When TiFeCo₄ in F-43m is calculated with DFT-PBEsol (remark: doubtful), the length of lattice vector a is 6.509 Å.
When a V_Ag⁰ center (site 2 of 2) in CaAg₂TeSe₄ in Imma (32-atom cell) is calculated with DFT-PBEsol, the density of states within about 0.4 eV of the Fermi energy is 0.493 states/eV per atom.